Calculated properties

Nb8Fe2PdSb4 in C2, Mo substituting for Nb, 1 in 16 | mTASK | near-Fermi-level density of states (DOS, window half-width ≈ 0.4 eV): 0.639 states/eV per atom
Ta8Nb5 in P-1, neutral Nb-on-Ta antisite (site 4 of 4), 26-atom cell, Ta-rich | vdW-DF2 (remark: doubtful: it includes the strain energy of another functional's geometry) | defect formation energy: -0.1 eV
MgNb2Ir3 (1 1 0) in P4/mmm, tetragonal, d_slab = 8.2 Å | HSE06 (remark: doubtful) | near-Fermi-level density of states (DOS, window half-width ≈ 0.2 eV): 0.415 states/eV per atom
stannous bromide in Pnma, orthorhombic, neutral interstitial Br (Br_i), supercell size: 24 atoms, chemical potential limit: Sn-rich | rev-vdW-DF2 | defect formation energy: 2.7 eV
ordered InP0.375As0.625 in P3m1, trigonal, neutral As-site vacancy (V_As) (site 4 of 5), calculated in a cell of 48 atoms | HSE06 | calculated occupied-unoccupied gap: 0.000 eV | largest local magnetic moment (spin contribution): 0.091 μB
Ta2Ru3Co3 in P4mm, tetragonal, neutral antisite Ru on the Co sublattice (Ru_Co) (next to 4 Co, 4 Ru and 4 Ta), 32-atom cell, chemical potentials of the pure elements | r2SCAN | defect formation energy: -0.1 eV
KCaAs in P4/nmm, tetragonal, neutral K-site vacancy (V_K), 24-atom cell, chemical potentials of the pure elements | LDA (remark: doubtful: it includes the strain energy of another functional's geometry) | defect formation energy: 2.3 eV
Tl3SeF in P21/m, (100) surface, 15.2 Å film | LAK (remark: doubtful: it includes the strain energy of another functional's geometry) | surface formation energy: 0.2 J/m2
HfFeAl5 in P4/mmm, tetragonal, Zn replacing Fe (Zn_Fe), 1 out of 4 | r2SCAN | lattice parameter a: 4.112 Å | unit-cell parameter c: 6.674 Å | doped-site bond distance d_avg, averaged over the 8 nearest neighbours: 2.517 Å | change in cell volume per atom: 1.601 %
Ca3MgB16 in Pm, monoclinic | HSEsol | calculated band-gap energy: 0.2 eV
Co2PtCu2 (1 1 0) in Immm, orthorhombic, d_slab = 8.4 Å | MACE-MPA-0 (machine-learned potential) | surface formation energy: 1.5 J/m2
HfTi4C2N3 (0 0 1) in C2/m, monoclinic, d_slab = 4.8 Å | r²SCAN+SOC | work function φ: 3.9 eV
BiLaO3 in R3c, rhombohedral | PBEsol | mean atomic volume: 17 Å^3/atom
Ta4Pd (0 1 0) in Fmmm, orthorhombic, d_slab = 9.0 Å | HISS | calculated band-gap energy: 0.0 eV
ScTi2Co3 in P4/mmm | PBEsol | compression modulus: 145 GPa
TaSn2PtSe8 in Pm, monoclinic | SOGGA (remark: doubtful: it includes the strain energy of another functional's geometry) | E_f: -0.4 eV per atom